DFT results

The removal of one surface atom as H2O(g) on tetragonal SrTiO$_{3}$(001) with a SrO top layer, initially bare, after 2.5 HCl per nm² are adsorbed (1.21 nm² cell) was studied in HSE06//r2SCAN+rVV10 (remark: not checked against measurements; an upper bound), where its ΔE$_{removal}$ at the most favorable site found, with any ligands drawn from the surface equals 1.13 eV.
Within rev-vdW-DF2//r2SCAN+rVV10, the removal of one surface atom as V(g) on originally bare VN(100) in which 3.0 N per nm² were replaced by 3 Cl apiece (0.67 nm² cell) (remark: not checked against measurements; a rebuilt layer, which a real surface needn't reach; an upper bound; its electronic state is in doubt) is found to have a ΔE$_{removal}$ at the most favorable site found, with any ligands drawn from the surface of 6.44 eV.